First-principles data

α-alumina in R-3c, No. 167, La-Y pair (LaAl–YAl), charge +1, spin 1/2, about C1 symmetry, nucleus: Al with 6 O at 1.79 to 2.01 Å, 1.97 Å from the atom with the most spin / PBEsol on HSE06 geometries (remark: the isotropic part lacks core polarization) / isotropic hyperfine parameter a for ²⁷Al -11.6 MHz / ²⁷Al dipolar hyperfine coupling b (A_∥ = a_iso + 2b) 0.59 MHz
wurtzite aluminum nitride, Al-site Re (ReAl), charge +2, spin 1, about C3v symmetry, nucleus: Al with 4 N at 1.87 to 1.96 Å, 3.22 Å from the atom with the most spin, mean of 3 alike / PBEsol on HSE06 geometries (remark: the isotropic part lacks core polarization) / isotropic hyperfine parameter a for ²⁷Al 9.13 MHz / ²⁷Al dipolar hyperfine coupling b (A_∥ = a_iso + 2b) 1.50 MHz
rutile SnO2 in P42/mnm, Al on Sn's site next to N on O's site, charge -1, spin 1/2, about C2v symmetry, nucleus: Al with 5 O at 1.92 to 1.97 Å and 1 N at 2.03 Å, part of the defect, 2.03 Å from the atom with the most spin / HSE06 (remark: the isotropic part lacks core polarization) / isotropic hyperfine parameter a for ²⁷Al -24.3 MHz / ²⁷Al dipolar hyperfine coupling b (A_∥ = a_iso + 2b) 0.59 MHz
Si2N2O in Cmc21, Al on Si's site next to Al on Si's site, charge 0, spin 1, about C1 symmetry, nucleus: Al with 1 O at 1.68 Å and 3 N at 1.79 to 1.89 Å, part of the defect, 1.86 Å from the atom with the most spin / HSE06 (remark: the isotropic part lacks core polarization) / isotropic hyperfine parameter a for ²⁷Al -24.4 MHz / ²⁷Al dipolar hyperfine coupling b (A_∥ = a_iso + 2b) -0.42 MHz